First-principles data

Formula, Case, Method, Remark, Lower limit of log10 r_uptake(Cu(111)) − log10 r_uptake(SiOCH) at 150 °C, Upper limit of log10 of the uptake rate on Cu(111) over that on SiOCH at 150 °C
"bare Cu(111) versus methylated amorphous SiO2 (a model of SiOCH), with 2.8 Si-CH3 and 1.4 OH per nm²", "initial uptake of bis(ethylcyclopentadienyl)ruthenium after the inhibitor hexamethyldisilazane (100 Pa; a full layer wherever it stays), precursor at 10 Pa", transition-state theory on r2SCAN+rVV10 (no better than guessing on published processes), "this method missed its lab check on sticking probabilities; first steps on ideal surfaces, not a film's selectivity; one patch of a glass that a learned potential made; the limits are for a further step that takes 1 s or no time; the slab may have a lower form; this approach missed its lab check on selectivity; uptake on Cu(111) may be too high", 27.3, 29.7